Simulation summary

PBE gives rhombohedral Ti₆V₁₃Ga₇ (R-3m) a calculated gap between occupied and unoccupied bands at the sampled k-points (may overestimate the band gap, reported as 0 below 0.1 eV) of 0.00 eV.
r2SCAN gives monoclinic Cu₃Mn₂SbO₆ (C2/m) a calculated gap between occupied and unoccupied bands at the sampled k-points (may overestimate the band gap, reported as 0 below 0.1 eV) of 0.66 eV.
r2SCAN gives NiP2F12 (I-42d) a calculated gap between occupied and unoccupied bands at the sampled k-points (may overestimate the band gap, reported as 0 below 0.1 eV) of 2.82 eV.
PBE predicts that Co3AlB2 (P6422) has a calculated gap between occupied and unoccupied bands at the sampled k-points (may overestimate the band gap, reported as 0 below 0.1 eV) of 0.00 eV.